Relaxed structures from a DFT study of one triplet O2 molecule in amorphous Hf2Si2O5N2

They can include metastable forms, forms that only their symmetry keeps from distorting, and reference structures, such as a clean host or a free molecule. Many lattices were held, and may come from another functional. Learned potentials proposed many of the starting structures, and made any amorphous part.

A cell of the film with one added O2 (20 Hf, 20 N, 52 O and 20 Si atoms, net moment 2 μB), relaxed in r2SCAN+rVV10:
112
Lattice="11.173 -0.1768 -0.0694 -0.1798 10.9036 -0.0753 -0.0705 -0.0753 11.4822" pbc="T T T"
Si 7.149 10.193 -0.096
O 7.732 0.859 0.13
O 3.361 8.668 0.283
O 4.847 4.995 0.461
O 9.624 6.126 0.481
N 5.774 7.518 0.596
Hf 9.824 8.268 0.712
O 0.693 4.638 0.942
O 4.138 0.249 0.986
N 6.603 3.281 1.048
Hf 3.809 6.683 1.112
O 10.333 10.153 1.12
Si 7.475 1.903 1.392
O 6.923 9.834 1.539
O 1.382 1.424 1.762
Si 6.719 8.196 1.799
O 8.968 2.146 2.024
O 0.066 7.597 2.047
O 8.276 7.698 2.04
Si 0.382 0.195 2.209
O 3.187 4.929 2.184
Hf 1.862 3.463 2.288
Hf 10.508 5.453 2.33
Hf 5.039 3.93 2.45
O 3.636 2.404 2.499
O 6.577 1.286 2.616
Hf 3.212 0.442 2.742
O 5.806 5.716 2.905
N 3.212 7.555 2.919
N 1.278 10.086 2.934
O 8.749 5.162 3.055
N 11.038 3.562 3.171
Si 9.967 2.27 3.266
O 10.753 0.773 3.403
N 6.215 8.258 3.441
Hf 1.346 8.05 3.618
Si 4.503 8.235 3.746
N 4.327 9.993 3.654
Hf 6.38 10.617 3.665
Hf 7.408 6.377 3.823
O 2.177 3.66 4.327
O 5.397 3.601 4.404
N 0.119 6.38 4.549
O 8.293 -0.104 4.598
O 10.744 8.751 4.653
O 9.351 2.348 4.78
N 2.683 0.86 4.869
Hf 0.612 10.719 5.008
Hf 0.122 4.285 5.345
O 8.759 7.033 5.287
Si 2.316 2.405 5.375
Si 10.34 7.381 5.435
O 4.333 7.886 5.352
O 1.979 9.211 5.402
O 5.721 0.733 5.538
Si 9.016 0.915 5.623
Hf 3.795 10.136 5.653
Si 5.658 4.393 5.753
N 6.758 5.713 5.78
O 0.78 2.428 5.926
N 10.367 0.162 6.27
O 4.329 5.333 6.326
O 3.25 2.942 6.582
O 1.703 5.119 6.605
O 7.985 1.482 6.723
Si 6.36 1.559 6.833
O 5.469 9.346 6.818
N 5.892 3.236 7.002
Si 3.133 4.477 7.03
N 10.149 4.681 6.954
Hf 5.539 7.28 6.974
Hf 8.411 5.935 7.178
N 10.308 7.41 7.214
O 3.597 0.036 7.563
Si 10.738 0.353 7.891
O 7.536 7.784 7.899
Hf 0.582 6.161 7.954
O 1.16 0.178 8.192
O 6.073 0.851 8.265
O 10.53 1.831 8.449
O 7.938 4.054 8.351
O 6.107 5.712 8.406
Si 6.296 4.059 8.457
O 1.878 7.541 8.523
O 3.272 4.537 8.625
Hf 4.971 10.075 8.605
O 9.675 10.236 8.698
Si 2.621 0.437 8.818
Hf 9.934 3.587 8.798
O 4.93 7.91 8.85
Hf 9.344 8.359 8.887
O 3.065 1.923 9.259
O 8.971 6.238 9.415
N 0.394 4.927 9.572
Si 3.607 3.376 9.738
N 5.383 3.496 9.835
N 2.991 10.166 9.848
Hf 6.395 7.431 10.189
Hf 1.787 8.192 10.328
O 10.891 8.162 10.412
N 5.596 9.846 10.599
O 9.161 3.769 10.665
O 0.473 0.928 10.779
Si 8.779 5.306 10.769
N 8.056 8.773 10.76
O 7.119 5.4 10.898
O 2.56 3.717 10.958
Si 1.384 4.944 10.973
O 10.875 1.62 11.092
N 2.174 6.417 11.228
Si 6.025 4.169 11.288
Si 3.987 9.982 11.258

A cell of the film with one added O2 (20 Hf, 20 N, 52 O and 20 Si atoms, net moment 2 μB), relaxed in r2SCAN+rVV10:
112
Lattice="11.173 -0.1768 -0.0694 -0.1798 10.9036 -0.0753 -0.0705 -0.0753 11.4822" pbc="T T T"
Si 7.132 10.169 -0.052
O 7.71 0.817 0.271
O 3.359 8.667 0.283
O 4.849 4.993 0.456
O 9.62 6.14 0.502
N 5.767 7.505 0.586
Hf 9.812 8.279 0.729
O 0.691 4.639 0.932
O 4.152 0.25 0.977
N 6.584 3.27 1.059
Hf 3.801 6.676 1.105
O 10.314 10.179 1.079
Si 7.451 1.908 1.462
O 1.342 1.441 1.644
O 6.872 9.804 1.574
Si 6.692 8.164 1.816
O 8.948 2.186 2.057
O 0.053 7.613 2.061
O 8.258 7.693 2.059
Si 0.371 0.224 2.155
O 3.178 4.92 2.167
Hf 1.849 3.452 2.264
Hf 10.517 5.462 2.331
Hf 5.021 3.924 2.448
O 3.616 2.391 2.488
Hf 3.207 0.426 2.724
O 6.554 1.306 2.688
O 5.821 5.699 2.894
N 3.195 7.542 2.918
N 1.258 10.113 2.904
O 8.765 5.158 3.066
N 11.046 3.57 3.172
Si 9.967 2.287 3.277
O 10.761 0.793 3.378
N 6.194 8.226 3.462
Hf 1.339 8.075 3.619
N 4.318 9.979 3.636
Hf 6.372 10.599 3.681
Hf 7.414 6.368 3.824
Si 4.483 8.221 3.75
O 2.186 3.664 4.31
O 5.385 3.616 4.406
O 8.293 -0.108 4.612
N 0.128 6.394 4.557
O 10.731 8.776 4.67
N 2.684 0.86 4.847
O 9.353 2.352 4.789
Hf 0.593 10.757 4.994
Hf 0.137 4.29 5.341
O 8.766 7.034 5.282
Si 2.329 2.408 5.352
Si 10.345 7.391 5.438
O 4.297 7.901 5.365
O 1.959 9.236 5.375
O 5.685 0.748 5.501
Si 8.999 0.927 5.635
Hf 3.785 10.133 5.637
Si 5.653 4.421 5.745
N 6.757 5.735 5.788
O 0.79 2.416 5.899
N 10.357 0.209 6.303
O 4.321 5.35 6.315
O 3.259 2.938 6.567
O 1.709 5.106 6.603
O 7.933 1.495 6.703
Si 6.303 1.591 6.789
O 5.505 9.348 6.797
N 5.89 3.273 6.994
Si 3.143 4.472 7.024
N 10.159 4.647 6.959
Hf 5.541 7.285 6.966
Hf 8.438 5.938 7.174
N 10.301 7.381 7.216
O 3.605 -0.011 7.55
Si 10.817 0.365 7.908
O 7.546 7.778 7.929
Hf 0.582 6.136 7.954
O 1.232 0.2 8.125
O 5.936 0.891 8.195
O 7.941 4.116 8.344
O 6.068 5.731 8.429
Si 6.296 4.085 8.455
O 1.859 7.535 8.522
O 10.663 1.8 8.595
O 3.285 4.53 8.618
Hf 4.979 10.06 8.59
O 9.891 10.145 8.708
Si 2.66 0.437 8.808
Hf 9.936 3.546 8.816
O 4.924 7.915 8.838
Hf 9.37 8.323 8.915
O 8.133 0.579 9.303
O 3.105 1.918 9.25
O 8.997 6.236 9.428
O 8.108 1.787 9.456
N 0.396 4.905 9.564
Si 3.624 3.374 9.736
N 5.4 3.496 9.835
N 2.996 10.161 9.845
Hf 6.393 7.421 10.176
Hf 1.784 8.185 10.328
O 10.895 8.124 10.45
N 5.601 9.85 10.592
O 9.216 3.787 10.692
Si 8.798 5.312 10.781
N 8.055 8.771 10.779
O 2.568 3.711 10.949
O 7.136 5.388 10.901
Si 1.386 4.932 10.963
N 2.178 6.406 11.216
Si 6.032 4.165 11.294
Si 3.99 9.979 11.252

A cell of the film with one added O2 (20 Hf, 20 N, 52 O and 20 Si atoms, net moment 2 μB), relaxed in r2SCAN+rVV10:
112
Lattice="11.173 -0.1768 -0.0694 -0.1798 10.9036 -0.0753 -0.0705 -0.0753 11.4822" pbc="T T T"
Si 7.212 10.178 -0.09
O 4.258 2.034 -0.025
O 7.762 0.853 0.119
O 3.429 8.52 0.146
O 4.86 4.984 0.45
O 9.649 6.131 0.444
N 5.803 7.505 0.623
Hf 9.849 8.267 0.679
O 0.667 4.601 0.914
N 6.649 3.302 1.013
Hf 3.81 6.65 1.101
O 10.354 10.164 1.054
O 4.048 10.773 1.13
Si 7.504 1.913 1.376
O 6.983 9.835 1.543
O 1.386 1.413 1.629
Si 6.754 8.202 1.81
O 8.993 2.137 2.011
O 0.089 7.593 2.015
O 8.31 7.691 2.038
Si 0.402 0.205 2.139
Hf 1.854 3.429 2.246
O 3.185 4.892 2.162
Hf 10.518 5.449 2.297
Hf 5.055 3.91 2.427
O 3.645 2.355 2.478
O 6.595 1.297 2.598
Hf 3.219 0.41 2.798
O 5.804 5.698 2.893
N 3.244 7.58 2.891
N 1.277 10.091 2.901
O 8.761 5.139 3.021
N 11.05 3.562 3.146
Si 9.989 2.268 3.252
O 10.794 0.781 3.363
N 6.241 8.265 3.449
Hf 1.361 8.043 3.579
Si 4.528 8.248 3.749
N 4.361 10.004 3.73
Hf 6.401 10.642 3.689
Hf 7.425 6.359 3.793
O 2.17 3.599 4.281
O 5.404 3.585 4.377
N 0.136 6.387 4.507
O 8.328 -0.092 4.626
O 10.727 8.748 4.611
O 9.391 2.343 4.773
N 2.65 0.835 4.914
Hf 0.591 10.687 4.976
Hf 0.136 4.294 5.316
O 8.777 7.017 5.254
Si 2.312 2.402 5.39
Si 10.352 7.371 5.398
O 4.339 7.883 5.353
O 1.964 9.182 5.377
O 5.757 0.752 5.543
Si 9.058 0.929 5.649
Si 5.678 4.393 5.717
N 6.788 5.699 5.734
Hf 3.771 10.104 5.689
O 0.81 2.506 6.01
N 10.435 0.222 6.313
O 4.369 5.354 6.293
O 3.305 2.98 6.527
O 1.73 5.158 6.533
O 8.025 1.498 6.748
Si 6.392 1.577 6.831
O 5.466 9.37 6.816
N 10.168 4.676 6.925
N 5.926 3.25 6.974
Si 3.153 4.513 6.974
Hf 5.583 7.301 6.955
Hf 8.419 5.929 7.149
N 10.338 7.411 7.175
O 3.578 0.007 7.602
O 7.573 7.817 7.82
Hf 0.601 6.161 7.909
Si 10.759 0.353 7.967
O 6.083 0.869 8.264
O 7.97 4.044 8.327
O 6.206 5.75 8.333
O 1.145 0.106 8.369
Si 6.331 4.095 8.412
O 1.911 7.532 8.488
O 10.602 1.794 8.639
O 3.26 4.598 8.571
Hf 4.994 10.088 8.61
O 9.605 10.236 8.667
Hf 9.958 3.571 8.776
O 4.958 7.915 8.832
Hf 9.357 8.348 8.842
Si 2.634 0.455 8.87
O 3.027 1.996 9.144
O 8.969 6.251 9.378
N 0.37 4.957 9.538
Si 3.59 3.434 9.682
N 5.386 3.61 9.771
N 3.056 10.227 9.922
Hf 6.41 7.471 10.214
Hf 1.791 8.168 10.291
O 10.901 8.162 10.374
O 9.181 3.775 10.635
N 5.666 9.761 10.594
Si 8.802 5.315 10.73
N 8.098 8.758 10.758
O 2.529 3.767 10.888
Si 1.34 4.954 10.949
O 7.144 5.428 10.881
O 5.144 1.363 10.966
N 2.117 6.414 11.246
Si 6.055 4.201 11.257
Si 4.06 9.858 11.281

A cell of the film with one added O2 (20 Hf, 20 N, 52 O and 20 Si atoms, net moment 2 μB), relaxed in r2SCAN+rVV10:
112
Lattice="11.173 -0.1768 -0.0694 -0.1798 10.9036 -0.0753 -0.0705 -0.0753 11.4822" pbc="T T T"
Si 7.095 10.147 -0.029
O 7.778 0.756 0.332
O 3.347 8.664 0.302
O 4.795 4.965 0.49
O 9.574 6.135 0.505
N 5.758 7.476 0.56
Hf 9.771 8.275 0.716
O 0.636 4.653 0.949
O 4.093 0.255 1.014
N 6.495 3.186 1.048
Hf 3.773 6.675 1.108
O 10.287 10.166 1.081
Si 7.426 1.873 1.484
O 6.808 9.775 1.59
O 1.296 1.447 1.655
Si 6.654 8.133 1.815
O 8.906 2.234 2.073
O 0.016 7.611 2.056
O 8.229 7.691 2.066
Si 0.331 0.225 2.159
O 3.131 4.92 2.185
Hf 1.802 3.454 2.277
Hf 10.472 5.466 2.341
O 3.565 2.387 2.515
Hf 4.97 3.91 2.466
O 6.552 1.266 2.719
Hf 3.166 0.421 2.759
O 5.802 5.673 2.898
N 3.154 7.538 2.92
N 1.217 10.114 2.913
O 8.725 5.152 3.079
N 11.006 3.576 3.194
Si 9.927 2.291 3.295
O 10.71 0.791 3.38
N 6.147 8.199 3.464
Hf 1.295 8.07 3.618
N 4.28 9.97 3.669
Hf 6.346 10.561 3.708
Hf 7.376 6.356 3.845
Si 4.438 8.21 3.766
O 2.149 3.667 4.321
O 5.335 3.603 4.426
N 0.084 6.407 4.567
O 8.263 -0.146 4.656
O 10.681 8.777 4.669
O 9.307 2.331 4.805
N 2.637 0.857 4.877
Hf 0.551 10.744 4.994
O 8.723 7.033 5.307
Si 2.283 2.412 5.366
Hf 0.103 4.309 5.354
O 4.254 7.87 5.373
O 1.914 9.224 5.385
O 5.665 0.724 5.525
Si 10.298 7.4 5.452
Si 8.979 0.905 5.657
Hf 3.735 10.125 5.668
Si 5.623 4.394 5.77
N 6.725 5.711 5.804
O 0.747 2.439 5.912
N 10.352 0.206 6.325
O 4.302 5.337 6.355
O 3.219 2.946 6.576
O 1.673 5.137 6.592
O 7.926 1.474 6.739
Si 6.294 1.553 6.813
O 5.41 9.33 6.82
N 5.867 3.237 7.016
Si 3.09 4.48 7.027
N 10.125 4.678 6.975
Hf 5.502 7.28 6.978
Hf 8.382 5.946 7.206
N 10.267 7.42 7.241
O 3.532 -0.004 7.582
Si 10.764 0.374 7.947
O 7.503 7.809 7.887
Hf 0.557 6.181 7.954
O 5.951 0.816 8.208
O 1.126 0.03 8.281
O 7.921 4.096 8.363
O 6.083 5.719 8.432
O 10.829 1.866 8.532
Si 6.266 4.064 8.47
O 1.861 7.55 8.54
O 3.182 4.536 8.623
Hf 4.915 10.033 8.634
O 9.618 10.296 8.723
Si 2.582 0.407 8.85
Hf 9.942 3.54 8.799
O 4.945 7.894 8.883
Hf 9.305 8.409 8.903
O 2.991 1.911 9.262
O 8.492 1.581 9.43
O 8.797 6.326 9.488
N 0.33 4.98 9.578
Si 3.524 3.374 9.731
O 7.379 1.918 9.807
N 5.293 3.521 9.826
N 2.965 10.154 9.884
Hf 6.442 7.326 10.161
Hf 1.754 8.205 10.343
O 10.847 8.168 10.41
N 5.56 9.933 10.619
O 9.219 3.796 10.676
Si 8.747 5.3 10.791
N 8.016 8.768 10.786
O 7.083 5.304 10.935
O 2.485 3.725 10.953
Si 1.324 4.963 10.981
N 2.132 6.425 11.24
Si 5.95 4.113 11.306
Si 3.966 9.99 11.288

A cell of the film with one added O2 (20 Hf, 20 N, 52 O and 20 Si atoms, net moment 2 μB), relaxed in r2SCAN+rVV10:
112
Lattice="10.8754 -0.0649 -0.2074 -0.0651 11.0764 -0.2528 -0.2066 -0.2568 11.6955" pbc="T T T"
Si 6.727 6.019 -0.093
N 5.215 6.915 -0.136
Si 10.185 3.802 0.016
N 9.954 5.509 0.327
O 8.628 10.706 0.327
N 1.007 3.455 0.54
N 2.918 9.202 0.58
O 8.98 2.97 0.702
O 2.957 5.079 0.714
Hf 7.013 2.784 0.811
Hf 1.344 1.295 0.939
N 0.725 7.756 0.907
Hf 4.912 8.65 1.079
O 6.589 0.82 1.18
Si 10.801 6.426 1.461
O 6.974 8.728 1.539
Hf 4.769 5.316 1.581
Si 1.612 9.003 1.629
Si 1.865 4.36 1.732
N 7.095 5.99 1.671
O 0.762 10.418 1.686
O 3.095 1.528 1.804
O 5.142 3.203 1.783
Hf 7.292 10.618 2.256
O 0.917 5.444 2.441
O 4.181 7.283 2.449
O 5.182 10.199 2.469
O 0.283 1.74 2.579
Si 3.996 2.477 2.712
O 9.952 7.05 2.671
Hf 8.157 7.621 2.85
O 8.975 9.61 2.913
O 7.532 3.476 2.957
N 2.925 3.879 3.035
Si 7.014 5.051 3.129
Hf 10.452 0.097 3.199
O 2.11 8.715 3.157
O 8.608 1.177 3.451
O 5.459 5.119 3.497
Si 3.32 7.784 3.811
O 4.606 1.614 3.921
Si 8.356 2.641 4.128
O 7.991 5.778 4.157
O 6.827 10.47 4.343
Hf 4.79 10.814 4.369
O 9.672 3.478 4.524
Si 2.68 4.713 4.535
N 2.603 6.441 4.571
O 7.763 8.011 4.842
N 4.215 8.791 4.863
O 0.395 0.112 5.15
O 1.268 4.343 5.271
O 7.332 2.538 5.402
Si 7.574 9.494 5.439
O 2.771 0.569 5.594
O 3.734 4.141 5.635
Si 10.611 4.284 5.62
O 2.527 1.709 5.977
N 10.369 5.939 6.028
Hf 8.306 6.33 6.223
N 8.939 10.077 6.157
O 5.916 6.252 6.29
Hf 1.494 6.804 6.309
O 5.237 0.543 6.488
Hf 4.963 7.978 6.639
O 6.533 9.379 6.699
Hf 0.02 10.47 6.659
Si 7.305 3.105 6.94
O 10.587 3.325 6.922
O 8.03 4.529 6.945
N 1.225 8.727 6.929
Hf 4.597 4.971 7.141
N 3.342 6.741 7.409
O 3.926 9.724 7.62
O 5.859 3.334 7.692
O 8.092 2 7.836
O 8.052 7.364 7.906
Hf 8.055 -0.007 7.976
Si 4.824 0.106 7.957
O 10.135 0.503 8.107
Si 2.325 9.371 8.053
O 1.799 -0.132 8.325
Hf 10.311 2.461 8.607
O 3.907 1.211 8.767
O 5.577 7.326 8.752
O 6.128 -0.084 8.89
N 3.967 4.684 9.175
N 1.422 2.448 9.289
Si 7.162 7.467 9.273
Si 2.337 1.047 9.459
O 10.173 6.57 9.579
Hf 3.781 6.703 9.644
N 2.52 8.687 9.602
Hf 5.158 3.073 9.847
O 8.467 -0.13 9.881
N 9.649 3.832 10.006
O 7.153 8.832 10.102
O 1.919 6.067 10.229
N 7.634 6.163 10.35
Hf 2.224 3.998 10.43
Si 9.254 5.504 10.371
O 10.43 9.329 10.368
Hf 0.697 7.74 10.58
O 6.475 1.692 10.664
Hf 6.594 10.69 10.714
Si 9.518 10.581 10.793
N 2.37 0.218 10.919
O 3.596 2.687 10.911
Si 3.045 9.825 10.873
O 4.726 9.777 11.028
O 10.46 0.852 11.101
N 5.956 4.158 11.46

A cell of the film with one added O2 (20 Hf, 20 N, 52 O and 20 Si atoms, net moment 2 μB), relaxed in r2SCAN+rVV10:
112
Lattice="10.8754 -0.0649 -0.2074 -0.0651 11.0764 -0.2528 -0.2066 -0.2568 11.6955" pbc="T T T"
Si 6.708 6.007 -0.079
N 5.217 6.922 -0.13
Si 10.168 3.77 0.044
O 8.576 10.635 0.304
N 9.947 5.478 0.377
N 0.975 3.427 0.56
N 2.907 9.175 0.608
O 8.946 2.955 0.716
O 2.96 5.007 0.687
Hf 6.973 2.782 0.792
Hf 1.319 1.274 0.974
N 0.685 7.769 0.963
O 6.604 0.814 1.15
Hf 4.915 8.633 1.099
Hf 4.736 5.29 1.583
O 6.987 8.684 1.575
Si 1.866 4.329 1.724
N 7.081 5.959 1.676
Si -0.069 6.473 1.709
Si 1.609 8.99 1.677
O 3.088 1.526 1.791
O 5.125 3.174 1.783
O 0.776 10.413 1.76
Hf 7.362 10.599 2.196
O 0.961 5.443 2.442
O 5.217 10.211 2.416
O 4.168 7.26 2.458
O 0.298 1.719 2.649
Si 3.974 2.461 2.719
O 9.952 6.975 2.737
O 7.445 3.44 2.942
Hf 8.168 7.599 2.869
O 9.032 9.599 2.915
N 2.949 3.888 3.026
Si 6.97 5.03 3.126
O 2.116 8.692 3.197
Hf 10.537 0.089 3.323
O 8.633 1.149 3.447
O 5.42 5.1 3.508
Si 3.324 7.751 3.836
O 4.512 1.585 3.952
Si 8.349 2.629 4.059
O 9.664 3.54 4.222
O 7.922 5.778 4.168
O 6.849 10.491 4.305
Hf 4.816 10.785 4.315
Si 2.692 4.697 4.537
N 2.618 6.418 4.62
O 7.813 8.052 4.853
N 4.248 8.776 4.854
O 0.686 0.141 5.192
O 1.258 4.263 5.175
O 7.422 2.577 5.411
Si 10.583 4.207 5.388
Si 7.655 9.565 5.406
O 3.703 4.146 5.691
N 10.269 5.905 5.756
N 9.029 10.201 6.071
Hf 8.16 6.356 6.226
O 5.977 6.285 6.266
O 5.024 0.522 6.427
Hf 1.552 6.789 6.405
O 10.389 3.188 6.611
Hf 5.02 8.037 6.64
O 6.627 9.454 6.68
Hf 0.125 10.546 6.68
Si 7.332 3.136 6.952
O 8.037 4.572 7.019
N 1.235 8.725 6.971
Hf 4.611 5.014 7.144
N 3.446 6.826 7.397
O 5.86 3.35 7.657
O 3.974 9.697 7.669
Si 4.812 0.116 7.941
O 8.098 2.049 7.877
O 8.102 7.375 7.93
Hf 8.14 0.049 7.961
O 0.769 5.686 7.975
O 10.189 0.617 8.091
Si 2.36 9.352 8.083
O 1.857 -0.146 8.357
Hf 10.361 2.628 8.472
O 0.876 4.535 8.647
O 5.636 7.287 8.743
O 6.169 -0.025 8.811
O 3.929 1.199 8.807
N 3.954 4.712 9.148
N 1.386 2.365 9.333
Si 7.193 7.464 9.295
Si 2.371 1.034 9.521
N 2.547 8.683 9.63
O 10.177 6.579 9.692
Hf 3.818 6.739 9.663
Hf 5.128 3.07 9.816
O 8.49 -0.159 9.866
N 9.593 3.825 10.034
O 7.137 8.837 10.1
Hf 2.199 4.049 10.369
Si 9.241 5.506 10.438
O 2.027 6.15 10.399
N 7.636 6.168 10.388
O 10.445 9.318 10.379
O 6.451 1.7 10.638
Hf 0.734 7.743 10.638
Hf 6.582 10.703 10.672
O 3.551 2.668 10.834
Si 9.506 10.542 10.808
Si 3.049 9.809 10.909
N 2.365 0.195 10.97
O 4.729 9.768 11.042
O 10.418 0.809 11.211
N 5.911 4.157 11.448

A cell of the film with one added O2 (20 Hf, 20 N, 52 O and 20 Si atoms, net moment 2 μB), relaxed in r2SCAN+rVV10:
112
Lattice="10.8754 -0.0649 -0.2074 -0.0651 11.0764 -0.2528 -0.2066 -0.2568 11.6955" pbc="T T T"
N 5.231 6.893 -0.165
Si 6.741 5.99 -0.113
Si 10.195 3.766 -0.049
N 10.022 5.479 0.165
O 8.654 10.68 0.281
N 1.007 3.419 0.52
O 9.002 2.97 0.696
O 2.977 5.058 0.68
N 0.861 7.718 0.723
N 3.041 9.284 0.69
Hf 7.034 2.776 0.814
Hf 1.318 1.251 0.92
Hf 4.974 8.616 1.09
O 6.632 0.812 1.172
Si -0.022 6.496 1.473
Hf 4.793 5.281 1.59
O 7.03 8.717 1.562
Si 1.656 8.96 1.573
O 3.071 1.557 1.717
Si 1.862 4.36 1.692
N 7.099 5.965 1.653
O 0.741 10.342 1.671
O 5.156 3.159 1.827
O 9.896 7.129 2.307
Hf 7.311 10.62 2.268
O 0.912 5.476 2.355
O 4.229 7.246 2.455
O 5.229 10.191 2.452
O 0.289 1.659 2.589
Si 3.945 2.457 2.693
O 7.58 3.456 2.948
Hf 8.194 7.64 2.895
N 2.91 3.881 3.009
O 8.968 9.621 2.994
Si 7.059 5.037 3.108
O 2.093 8.605 3.102
Hf 10.534 0.015 3.269
O 8.651 1.131 3.457
O 5.51 5.088 3.511
Si 3.317 7.737 3.793
O 4.391 1.556 3.94
Si 8.352 2.581 4.12
O 8.068 5.758 4.126
Hf 4.731 10.78 4.332
O 6.779 10.575 4.359
O 9.687 3.377 4.548
Si 2.687 4.675 4.526
N 2.654 6.387 4.583
O 9.688 7.576 4.837
O 7.33 8.002 4.808
O 0.128 7.719 4.867
N 4.159 8.774 4.865
O 0.623 0.006 5.171
O 1.218 4.378 5.22
O 7.305 2.516 5.374
Si 7.501 9.501 5.384
Si 10.644 4.043 5.679
O 3.673 4.063 5.663
N 8.936 10.003 6.045
Hf 8.221 6.337 6.184
N 10.366 5.66 6.308
O 5.97 6.18 6.309
Hf 1.505 6.745 6.324
O 4.937 0.507 6.44
Hf 5.004 7.95 6.604
Hf 0.046 10.318 6.631
O 6.519 9.482 6.711
Si 7.338 3.065 6.924
O 10.661 3.081 6.945
O 8.071 4.491 6.912
Hf 4.602 4.914 7.127
N 1.206 8.604 7.138
N 3.4 6.727 7.367
O 5.897 3.295 7.683
O 3.962 9.635 7.687
O 8.124 1.91 7.759
Hf 8.058 -0.098 7.923
O 8.024 7.379 7.856
Si 4.787 0.064 7.951
O 10.153 0.339 8.071
Si 2.362 9.318 8.136
O 1.848 -0.184 8.318
Hf 10.331 2.264 8.684
O 5.584 7.321 8.73
O 6.139 -0.034 8.838
O 3.925 1.17 8.821
N 3.999 4.646 9.149
N 1.44 2.39 9.313
Si 7.161 7.453 9.251
O 10.144 6.465 9.396
Si 2.357 0.991 9.467
Hf 3.807 6.67 9.633
N 2.559 8.637 9.685
O 8.468 -0.124 9.84
Hf 5.182 3.028 9.835
N 9.595 3.725 9.935
O 1.908 6.006 10.1
O 7.184 8.826 10.061
Si 9.239 5.421 10.243
N 7.629 6.12 10.293
O 10.415 9.289 10.288
Hf 2.25 3.957 10.41
Hf 0.651 7.677 10.402
O 6.518 1.686 10.665
Si 9.523 10.55 10.733
Hf 6.618 10.692 10.693
N 2.367 0.167 10.928
O 3.627 2.665 10.911
Si 3.095 9.808 10.926
O 10.474 0.835 10.996
O 4.779 9.771 11.015
N 5.956 4.13 11.464

A cell of the film with one added O2 (20 Hf, 20 N, 52 O and 20 Si atoms, net moment 2 μB), relaxed in r2SCAN+rVV10:
112
Lattice="10.8754 -0.0649 -0.2074 -0.0651 11.0764 -0.2528 -0.2066 -0.2568 11.6955" pbc="T T T"
N 6.146 4.411 -0.189
Si 6.742 6.005 -0.075
N 5.252 6.925 -0.105
Si 10.169 3.918 0.038
N 9.996 5.639 0.294
O 8.677 10.744 0.268
N 0.982 3.563 0.579
N 2.995 9.206 0.617
O 8.956 3.077 0.708
O 3.133 4.951 0.66
N 0.602 8.012 0.791
Hf 1.291 1.37 0.881
Hf 7.012 2.8 0.864
Hf 4.951 8.639 1.105
O 6.644 0.82 1.191
Si -0.002 6.669 1.571
O 7.031 8.703 1.583
Si 1.64 9.073 1.596
O 3.001 1.702 1.739
Si 1.937 4.473 1.695
Hf 4.832 5.329 1.662
N 7.138 5.941 1.703
O 0.872 10.517 1.713
O 5.162 3.189 1.911
O 1.263 5.846 2.173
Hf 7.356 10.611 2.248
O 0.092 1.683 2.442
O 5.227 10.221 2.429
O 4.191 7.271 2.486
O 9.93 4.491 2.72
O 10.053 7.098 2.66
Si 3.913 2.521 2.755
Hf 8.232 7.596 2.858
O 9.051 9.619 2.904
O 7.56 3.431 3.085
N 2.9 3.97 3.076
O 2.069 8.668 3.119
O 0.062 3.898 3.173
Si 7.068 5.024 3.191
Hf 10.525 0.076 3.262
O 8.629 1.132 3.567
O 5.522 5.134 3.579
Si 3.271 7.763 3.818
O 4.325 1.54 3.956
O 8.066 5.788 4.174
Si 8.305 2.556 4.289
O 6.813 10.465 4.313
Hf 4.766 10.775 4.326
Si 2.631 4.719 4.617
N 2.547 6.446 4.628
O 7.801 8.02 4.835
O 9.582 3.301 4.93
N 4.165 8.791 4.865
O 0.647 0.18 5.15
O 1.239 4.333 5.415
Si 7.611 9.518 5.397
O 7.184 2.45 5.482
O 3.72 4.151 5.683
Si 10.594 4.251 5.851
N 8.992 10.153 6.04
N 10.345 5.934 6.121
Hf 8.293 6.339 6.248
O 5.901 6.285 6.308
O 5.016 0.521 6.429
Hf 1.471 6.812 6.374
Hf 0.087 10.526 6.627
Hf 4.957 8.008 6.655
O 6.57 9.426 6.662
O 7.965 4.532 6.932
Si 7.267 3.096 6.991
N 1.216 8.746 6.971
O 10.644 3.412 7.215
Hf 4.591 4.997 7.175
N 3.34 6.759 7.442
O 3.942 9.708 7.667
O 5.832 3.334 7.752
Hf 8.077 0.006 7.911
Si 4.792 0.121 7.942
O 8.1 2.017 7.87
O 8.019 7.398 7.91
O 10.14 0.491 8.079
Si 2.331 9.391 8.081
O 1.833 -0.106 8.339
O 6.144 -0.022 8.82
O 3.922 1.212 8.805
Hf 10.309 2.388 8.805
O 5.559 7.36 8.774
N 3.968 4.709 9.214
Si 7.143 7.492 9.286
N 1.433 2.439 9.367
Si 2.372 1.061 9.509
O 10.142 6.615 9.496
N 2.528 8.7 9.625
Hf 3.775 6.725 9.696
O 8.442 -0.087 9.826
Hf 5.17 3.071 9.872
N 9.612 3.885 10.039
O 7.163 8.861 10.105
O 10.459 9.449 10.225
Si 9.252 5.561 10.34
O 1.907 6.104 10.296
N 7.619 6.178 10.349
Hf 2.255 4.016 10.426
Hf 0.652 7.809 10.485
O 6.49 1.716 10.698
Hf 6.605 10.724 10.694
Si 9.524 10.659 10.705
O 10.427 0.98 10.95
O 3.596 2.639 10.879
Si 3.074 9.828 10.9
N 2.355 0.198 10.953
O 4.755 9.796 11.02
